Calculated properties

CdAl30SiSb32 (P-42m, tetragonal) was studied in r2SCAN+rVV10, where its formation energy per atom equals -0.2 eV atom⁻¹. Ge5Si3Se8S8 (P222, orthorhombic) was studied in HSEsol, where its formation energy per atom equals -0.5 eV atom⁻¹. Within r2SCAN+rVV10, the copper zinc gold iodide CuZnAuI4 (I-4, tetragonal) is found to have a formation energy per atom of -0.3 eV atom⁻¹. the magnesium mercury zinc selenide Mg2HgZnSe4 (I-42m, tetragonal) was studied in r2SCAN+rVV10, where its formation energy per atom equals -1.0 eV atom⁻¹. Within DFT-r2SCAN, the barium hafnium tantalum sulfide Ba3HfTa2S9 (P6_3/mmc, hexagonal) is found to have a formation energy per atom of -1.9 eV atom⁻¹. the scandium nitride Sc6N7 (P-3m1, trigonal) was studied in DFT-r2SCAN, where its formation energy per atom equals -1.9 eV atom⁻¹. Within HSE06+D3, CuZnAuSiTe4 (I-4, tetragonal) is found to have a formation energy per atom of -0.2 eV atom⁻¹. YIrGe (Pnma) was studied in DFT-r2SCAN, where its formation energy per atom equals -1.0 eV atom⁻¹. Ag2In2TeS3 (C2, monoclinic) was studied in r2SCAN+rVV10, where its formation energy per atom equals -0.5 eV atom⁻¹. Within DFT-r2SCAN, C14H3F4 (P-6, hexagonal) is found to have a formation energy per atom of -0.5 eV atom⁻¹. intermetallic Pt7Cu (Fm-3m, cubic) was studied in DFT-r2SCAN, where its formation energy per atom equals -0.1 eV atom⁻¹. Within r2SCAN+U, SrPbMn2Si2O9 (Pca2_1, orthorhombic) is found to have a formation energy per atom of -2.6 eV atom⁻¹. Be2GeSiN4 (I-4, tetragonal) was studied in DFT-r2SCAN, where its formation energy per atom equals -1.1 eV atom⁻¹. MgAl(BO3)(CO3) (R3, rhombohedral) was studied in r2SCAN+rVV10, where its formation energy per atom equals -2.6 eV atom⁻¹. intermetallic Au4Sn (R-3m, rhombohedral) was studied in vdW-DF-cx, where its formation energy per atom equals 0.0 eV atom⁻¹. Within DFT-r2SCAN, LaSn6Ru3IrTe6 (R3, rhombohedral) is found to have a formation energy per atom of -0.4 eV atom⁻¹. the ruthenium niobium oxide Ru4Nb10O7 (P4/mmm, tetragonal) was studied in DFT-r2SCAN, where its formation energy per atom equals -1.5 eV atom⁻¹. Within DFT-HSE06, Cs4ZnSnBi2Te2 (P-4m2, tetragonal) is found to have a formation energy per atom of -0.5 eV atom⁻¹. SrCu2Al (P63/mmc) was studied in DFT-r2SCAN, where its formation energy per atom equals -0.3 eV atom⁻¹. Li3MgV4Co5Ge5 (Imm2, orthorhombic) was studied in r2SCAN+rVV10, where its formation energy per atom equals -0.3 eV atom⁻¹. GaGeTe3 (R3m, rhombohedral) was studied in r2SCAN+D4, where its formation energy per atom equals -0.1 eV atom⁻¹. SmNiO3 (R-3c) was studied in DFT-r2SCAN, where its formation energy per atom equals -2.5 eV atom⁻¹. Within DFT-r2SCAN, Sc3AlB (Pm-3m) is found to have a formation energy per atom of -0.3 eV atom⁻¹. Within DFT-PBEsol, intermetallic Sc5Cu12Al12 (I-43m, cubic) is found to have a formation energy per atom of -0.3 eV atom⁻¹. Within DFT-r2SCAN, the zinc beryllium oxide Zn4BeO5 (Imm2, orthorhombic) is found to have a formation energy per atom of -1.8 eV atom⁻¹. Pb7Sb2F20 (P2_1/m, monoclinic) was studied in r2SCAN+rVV10, where its formation energy per atom equals -2.6 eV atom⁻¹. Within DFT-r2SCAN, the strontium rhodium silicide SrRhSi3 (I4mm, tetragonal) is found to have a formation energy per atom of -0.6 eV atom⁻¹. Within DFT-r2SCAN, Rb2KAg9Au6 (Cmmm) is found to have a formation energy per atom of -0.1 eV atom⁻¹. ordered In0.5Ga0.5Pb (P4/nmm, tetragonal) was studied in DFT-PBEsol, where its formation energy per atom equals 0.1 eV atom⁻¹. ordered CdSb0.5As0.5 (Pca2_1, orthorhombic) was studied in r2SCAN+rVV10, where its formation energy per atom equals -0.1 eV atom⁻¹. Bi2MnHfO6 (R3) was studied in r2SCAN+U, where its formation energy per atom equals -2.2 eV atom⁻¹. the gadolinium tungsten oxide Gd6WO12 (R-3, rhombohedral) was studied in DFT-r2SCAN, where its formation energy per atom equals -3.5 eV atom⁻¹. Measurements on Gd6WO12 (phase not stated) find a formation enthalpy of -6410.3 kJ/mol (298 K).